According to r2SCAN+U, CsK2VF6 [P21/c] has a cesium 5p occupation number per atom of 5.9, a cesium 5p band centre (filled states only, valence band top at zero) of -8.21 eV, a potassium 3p occupation number per atom of 6.0, a potassium 3p band centre (filled states only, valence band top at zero) of -13.04 eV, a vanadium 3d occupation number per atom of 2.9 and a vanadium 3d band centre (filled states only, valence band top at zero) of -2.31 eV.
According to r2SCAN, Sc3NiC4 [Immm] has a scandium 3d occupation number per atom of 1.8, a band center ε_3d − E$_{F}$ of occupied Sc states of -3.06 eV, a nickel 3d occupation number per atom of 8.6, a band center ε_3d − E$_{F}$ of occupied Ni states of -2.75 eV, a carbon 2p occupation number per atom of 3.4 and a band center ε_2p − E$_{F}$ of occupied C states of -4.47 eV.
According to r2SCAN, Y4Ni3Si [Pmm2] has an yttrium 4d occupation number per atom of 2.1, a band center ε_4d − E$_{F}$ of occupied Y states of -1.97 eV, a nickel 3d occupation number per atom of 8.9, a band center ε_3d − E$_{F}$ of occupied Ni states of -1.91 eV, a silicon 3p occupation number per atom of 3.2 and a band center ε_3p − E$_{F}$ of occupied Si states of -2.41 eV.
At the r2SCAN+rVV10 level, C$_{15}$H$_{11}$CrNO$_{3}$ [P$\bar{1}$, No. 2] shows a carbon 2p occupation number per atom of 2.7, a carbon 2p band centre (filled states only, valence band top at zero) of -5.52 eV, an oxygen 2p occupation number per atom of 4.5 and an oxygen 2p band centre (filled states only, valence band top at zero) of -5.97 eV.
At the r2SCAN+U level, Ba2Sm2Fe4O11 [Cmmm] shows a barium 5p occupation number per atom of 5.9, a barium 5p band centre (filled states only, valence band top at zero) of -11.38 eV, a samarium 5d occupation number per atom of 1.2, a samarium 5d band centre (filled states only, valence band top at zero) of -3.06 eV, an iron 3d occupation number per atom of 5.7 and an iron 3d band centre (filled states only, valence band top at zero) of -5.51 eV.
According to r2SCAN+U, Ag$_{2}$NiMnO$_{4}$ [P2/m, No. 10] has a silver 4d occupation number per atom of 9.7, a silver 4d band centre (filled states only, valence band top at zero) of -3.83 eV, a nickel 3d occupation number per atom of 8.2, a nickel 3d band centre (filled states only, valence band top at zero) of -2.92 eV, a manganese 3d occupation number per atom of 4.8 and a manganese 3d band centre (filled states only, valence band top at zero) of -4.94 eV.
According to r2SCAN, Na$_{3}$Ga(SO$_{4}$)$_{3}$ [R$\bar{3}$, No. 148] has an oxygen 2p occupation number per atom of 4.9 and an oxygen 2p band centre (filled states only, valence band top at zero) of -2.68 eV.
At the r2SCAN+rVV10 level, C8H10F3N3O4 [P1] shows a carbon 2p occupation number per atom of 2.3, a carbon 2p band centre (filled states only, valence band top at zero) of -5.78 eV, a hydrogen 1s occupation number per atom of 0.6, a hydrogen 1s band centre (filled states only, valence band top at zero) of -6.82 eV, an oxygen 2p occupation number per atom of 4.7 and an oxygen 2p band centre (filled states only, valence band top at zero) of -2.85 eV.
At the r2SCAN level, Fe$_{2}$Pd$_{9}$Te [P4/mmm, No. 123] shows a tellurium 5p occupation number per atom of 3.9 and a band center ε_5p − E$_{F}$ of occupied Te states of -5.14 eV.
At the r2SCAN level, Ti$_{6}$ZnIn [Pm$\bar{3}$, No. 200] shows a titanium 3d occupation number per atom of 3.0, a band center ε_3d − E$_{F}$ of occupied Ti states of -1.19 eV, a zinc 3d occupation number per atom of 9.9, a band center ε_3d − E$_{F}$ of occupied Zn states of -7.04 eV, an indium 5s occupation number per atom of 1.2 and a band center ε_5s − E$_{F}$ of occupied In states of -6.59 eV.
At the r2SCAN level, Li$_{4}$PtSiO$_{6}$ [C2, No. 5] shows a platinum 5d occupation number per atom of 7.7, a platinum 5d band centre (filled states only, valence band top at zero) of -3.58 eV, a silicon 3p occupation number per atom of 0.8, a silicon 3p band centre (filled states only, valence band top at zero) of -5.49 eV, an oxygen 2p occupation number per atom of 5.1 and an oxygen 2p band centre (filled states only, valence band top at zero) of -3.45 eV.
According to r2SCAN, V$_{12}$Al$_{3}$Ge [Pmmm, No. 47] has a germanium 4p occupation number per atom of 3.3 and a band center ε_4p − E$_{F}$ of occupied Ge states of -3.62 eV.
At the r2SCAN+U level, Cs$_{2}$KMoF$_{6}$ [Fm$\bar{3}$m, No. 225] shows a fluorine 2p occupation number per atom of 5.7 and a fluorine 2p band centre (filled states only, valence band top at zero) of -4.01 eV.
According to r2SCAN, CaCu$_{2}$GaSi [Imm2, No. 44] has a silicon 3p occupation number per atom of 3.4 and a band center ε_3p − E$_{F}$ of occupied Si states of -3.10 eV.
At the r2SCAN level, Cs$_{2}$CaCu$_{3}$F$_{12}$ [R$\bar{3}$m, No. 166] shows a cesium 5p occupation number per atom of 6.0, a band center ε_5p − E$_{F}$ of occupied Cs states of -6.52 eV, a copper 3d occupation number per atom of 8.8, a band center ε_3d − E$_{F}$ of occupied Cu states of -3.90 eV, a fluorine 2p occupation number per atom of 5.7 and a band center ε_2p − E$_{F}$ of occupied F states of -3.69 eV.
At the r2SCAN level, LiSrMgSn$_{2}$ [I$\bar{4}$m2, No. 119] shows a tin 5s occupation number per atom of 1.6, a band center ε_5s − E$_{F}$ of occupied Sn states of -7.35 eV, a tin 5p occupation number per atom of 3.8 and a band center ε_5p − E$_{F}$ of occupied Sn states of -1.90 eV.
At the r2SCAN level, VNi$_{6}$Al [P4/mmm, No. 123] shows a vanadium 3d occupation number per atom of 3.9, a band center ε_3d − E$_{F}$ of occupied V states of -2.98 eV, a nickel 3d occupation number per atom of 8.9, a band center ε_3d − E$_{F}$ of occupied Ni states of -2.28 eV, an aluminum 3p occupation number per atom of 2.5 and a band center ε_3p − E$_{F}$ of occupied Al states of -4.44 eV.
At the r2SCAN level, YNi$_{3}$AlB [P6/mmm, No. 191] shows a boron 2p occupation number per atom of 2.7 and a band center ε_2p − E$_{F}$ of occupied B states of -4.46 eV.
At the r2SCAN+U level, CsNp3O9 [P-1] shows an oxygen 2p occupation number per atom of 4.5 and an oxygen 2p band centre (filled states only, valence band top at zero) of -2.93 eV.
According to r2SCAN+rVV10, C$_{20}$H$_{28}$AuS$_{6}$ [P$\bar{1}$, No. 2] has a gold 5d occupation number per atom of 9.1, a band center ε_5d − E$_{F}$ of occupied Au states of -5.61 eV, a carbon 2p occupation number per atom of 3.2, a hydrogen 1s occupation number per atom of 0.7, a band center ε_1s − E$_{F}$ of occupied H states of -5.73 eV and a sulfur 3p occupation number per atom of 4.1.
At the r2SCAN level, Mg$_{2}$Au$_{4}$ZnIn [R$\bar{3}$m, No. 166] shows an indium 5p occupation number per atom of 2.9 and a band center ε_5p − E$_{F}$ of occupied In states of -3.78 eV.
According to r2SCAN+U, RbUV2O8 [P-3m1] has a rubidium 4p occupation number per atom of 6.0, a rubidium 4p band centre (filled states only, valence band top at zero) of -9.08 eV, a uranium 6d occupation number per atom of 1.5, a uranium 6d band centre (filled states only, valence band top at zero) of -3.93 eV, a uranium 5f occupation number per atom of 2.5 and a uranium 5f band centre (filled states only, valence band top at zero) of -1.69 eV.
At the r2SCAN+rVV10 level, LuNb$_{6}$Cl$_{18}$ [R$\bar{3}$, No. 148] shows a lutetium 5d occupation number per atom of 1.7, a lutetium 4f occupation number per atom of 14, a lutetium 4f band centre (filled states only, valence band top at zero) of -5.06 eV, a niobium 4d occupation number per atom of 3.8, a niobium 4d band centre (filled states only, valence band top at zero) of -3.33 eV and a chlorine 3p occupation number per atom of 5.3.
At the r2SCAN+rVV10 level, Rb$_{4}$GeSiS$_{6}$ [Cm, No. 8] shows a sulfur 3p occupation number per atom of 4.9 and a sulfur 3p band centre (filled states only, valence band top at zero) of -1.54 eV.
At the r2SCAN level, TiRhIrGe [I$\bar{4}$m2, No. 119] shows a titanium 3d occupation number per atom of 2.8, a band center ε_3d − E$_{F}$ of occupied Ti states of -3.14 eV, a rhodium 4d occupation number per atom of 8.3, a band center ε_4d − E$_{F}$ of occupied Rh states of -3.43 eV, an iridium 5d occupation number per atom of 8.0 and a band center ε_5d − E$_{F}$ of occupied Ir states of -3.71 eV.
According to r2SCAN, Sr2Bi4Ti5O18 [P1] has a bismuth 6s occupation number per atom of 1.8, a bismuth 6s band centre (filled states only, valence band top at zero) of -8.11 eV, a bismuth 6p occupation number per atom of 1.3, a bismuth 6p band centre (filled states only, valence band top at zero) of -3.58 eV, a titanium 3d occupation number per atom of 2.0 and a titanium 3d band centre (filled states only, valence band top at zero) of -3.19 eV.
According to r2SCAN, Y$_{2}$RuAg [P4/mmm, No. 123] has an yttrium 4d occupation number per atom of 2.1, a band center ε_4d − E$_{F}$ of occupied Y states of -2.06 eV, a ruthenium 4d occupation number per atom of 7.5, a band center ε_4d − E$_{F}$ of occupied Ru states of -1.95 eV, a silver 4d occupation number per atom of 9.8 and a band center ε_4d − E$_{F}$ of occupied Ag states of -5.30 eV.
At the r2SCAN level, Pd2Bi [Cmcm] shows a palladium 4d occupation number per atom of 9.4, a band center ε_4d − E$_{F}$ of occupied Pd states of -2.82 eV, a bismuth 6s occupation number per atom of 1.8, a band center ε_6s − E$_{F}$ of occupied Bi states of -11.15 eV, a bismuth 6p occupation number per atom of 3.0 and a band center ε_6p − E$_{F}$ of occupied Bi states of -4.03 eV.
According to r2SCAN+rVV10, C$_{10}$H$_{16}$N$_{2}$S$_{2}$ [C2/c, No. 15] has a sulfur 3p occupation number per atom of 4.4 and a sulfur 3p band centre (filled states only, valence band top at zero) of -1.27 eV.
According to r2SCAN, Gd3Ni [Pnma] has a gadolinium 5d occupation number per atom of 2.2, a band center ε_5d − E$_{F}$ of occupied Gd states of -1.46 eV, a gadolinium 4f occupation number per atom of 7.0, a band center ε_4f − E$_{F}$ of occupied Gd states of -5.49 eV, a nickel 3d occupation number per atom of 8.8 and a band center ε_3d − E$_{F}$ of occupied Ni states of -2.10 eV.
At the r2SCAN level, K$_{3}$Y$_{2}$BiO$_{6}$ [C2/m, No. 12] shows a bismuth 6p occupation number per atom of 1.4, a bismuth 6p band centre (filled states only, valence band top at zero) of -3.48 eV, an oxygen 2p occupation number per atom of 5.1 and an oxygen 2p band centre (filled states only, valence band top at zero) of -1.96 eV.
According to r2SCAN, Ta5Mn6Al [Immm] has a tantalum 5d occupation number per atom of 4.0, a band center ε_5d − E$_{F}$ of occupied Ta states of -2.71 eV, a manganese 3d occupation number per atom of 6.0, a band center ε_3d − E$_{F}$ of occupied Mn states of -1.77 eV, an aluminum 3p occupation number per atom of 2.5 and a band center ε_3p − E$_{F}$ of occupied Al states of -3.33 eV.